Simulation summary

## wurtzite gallium(III) nitride [P63mc, hexagonal], Li-for-Ga substitution (Li(Ga)), charge -1, spin 1/2, about C3v symmetry, nucleus: Ga with 4 N at 1.93 to 1.96 Å, 1.94 Å from the atom with the most spin, mean of 3 alike
r²SCAN on HSE06 geometries results
nuclear quadrupole coupling constant (NQCC) of gallium-69: 14.7 MHz
net spin within the atom's Voronoi cell: -0.007 electrons